| formula | method | result |
|---|---|---|
| Ru (112̄4) grain boundary with S at interstitial site 1 | PET-MAD (a learned potential) | grain boundary segregation energy per defect -1.82 eV; boundary energy γ 0.793 J/m^2; excess volume 0.565 angstrom |
| Cu Σ3(112) GB + V_Cu (loose site) | PET-MAD (a learned potential) | grain boundary segregation energy per defect -1.01 eV; excess volume 0.211 angstrom |
| a Σ11(113) grain boundary in Cu with C in hole 1, in a 2-fold cell | r2SCAN (on a learned potential's structure, coarse mesh) | grain boundary segregation energy per defect -0.952 eV; boundary energy γ -0.37 J/m^2 |
| Cu Σ11(113) with S_Cu at the tight GB site | r²SCAN | grain boundary segregation energy per defect -0.246 eV; excess volume 1.66 angstrom |